Simulation summary

compound & symmetry & case & functional & remark & result \\
\hline
BaCoSeSO$_{8}$ & #8 & - & HSE06 & - & maximum spin magnetic moment on a single atom 2.751 μB; median photon energy hν for optical transitions 14.64 eV \\
Ca2MnO4 & Pbam & (010) surface, 13.9 Å film & PBEsol+U & - & maximum spin magnetic moment on a single atom 3.198 μB \\
VNbO$_{4}$ & #113 & (100) facet, 4.7 Å slab & r2SCAN & - & maximum spin magnetic moment on a single atom 1.815 μB \\
Mg$_{2}$CuAs$_{2}$O$_{8}$ & #2 & - & optB88-vdW & - & maximum spin magnetic moment on a single atom 0.578 μB \\
KRbCoF$_{6}$ & #216 & - & rSCAN & - & maximum spin magnetic moment on a single atom 3.448 μB \\
OsAlO$_{4}$ & #14 & - & SCAN & - & maximum spin magnetic moment on a single atom 0.735 μB \\
Bi2Al4O9 & Pbam & Cr substituting for Bi, 1 in 4 & HSE06 & doubtful: two programs disagree under PBEsol & maximum spin magnetic moment on a single atom 2.483 μB \\
In$_{2}$Al$_{6}$P$_{5}$As$_{3}$ & #156 & neutral $\mathrm{V_{P}}$ (site 3 of 5), cell size N$_{atoms}$ = 48 & r2SCAN+rVV10 & - & maximum spin magnetic moment on a single atom 0.088 μB \\